Computed values

Crystal & Space group & Case & Theory & Remark & Static dielectric constant \\
\hline
Ag2Cl6KSb & R-3 & - & r²SCAN & - & 15.5 \\
O6SiSnZn2 & R3 & - & GGA-PBEsol & - & 18.0 \\
AuGaSe2O8 & C2/m & - & GGA-PBEsol & - & 7.4 \\
RbK4CuO2Te & P4/mmm & - & r2SCAN+D4 & - & 6.9 \\
RbCsAg3AuAs2 & Cm & - & r²SCAN & doubtful & 13.3 \\
Br5Cs2ITi & I4mm & (110) plane strained biaxially by +0.5% & GGA-PBEsol & doubtful & 8.9 \\
CN2O2Y2 & P-3m1 & strained +2.25% in shear between [11-20] and [1-100] & GGA-PBEsol & - & 11.4 \\
KCaI2Br & P1 & - & r²SCAN & - & 5.8 \\
Ca2AsF & Pmmn & - & r2SCAN+D4 & - & 13.0 \\
K2NiF4-type Ca2SiO4 & I4/mmm & +2.4% uniaxial strain along [110], other dimensions held & GGA-PBEsol & - & 18.3 \\
Au2Ba3Cl2O4Sr & Cm & - & r²SCAN & - & 8.5 \\
BaCa2P2 & P-3m1 & ε_[11-20] = +1.5%, uniaxial & r²SCAN & - & 14.3 \\